Simulation summary

compound & space group & system & method & work function [eV] \\
\hline
AgNTe2 & Cmmm & (101) surface, ending in N over 2 Te & r2SCAN+rVV10 & 4.83 \\
MnNbSi & No. 189 & (0001) surface, terminated by Nb₃Si over Mn₃Si₂ & DFT (r2SCAN) & 4.05 \\
LaAl & Cmcm & (110) surface, ending in half a plane of La over Al & DFT (r2SCAN) & 2.84 \\
PdMgEr & No. 189 & (0001) surface, terminated by Mg₃Pd₂ over Er₃Pd & DFT (r2SCAN) & 3.48 \\